DFT results

| Formula | Space group | System | Functional | Result |
|---|---|---|---|---|
| Pt2Cu | - | film, in (0001) orientation,, thickness ~13 Å, Ni replacing the outermost Pt atoms | DFT-PBEsol | nearest-neighbor distance averaged over all atoms 2.504 Å; height difference Δz between the highest and lowest atoms 10.36 Å; substituent–host nearest-neighbor distance in the film 2.441 Å |
| (010) ZrMnGe surface | Pnma, orthorhombic | film 5.6 angstroms in thickness | DFT-PBEsol | nearest-neighbor distance averaged over all atoms 2.528 Å; film thickness (nucleus to nucleus) 3.862 Å; minimum nearest-neighbour distance 2.413 Å |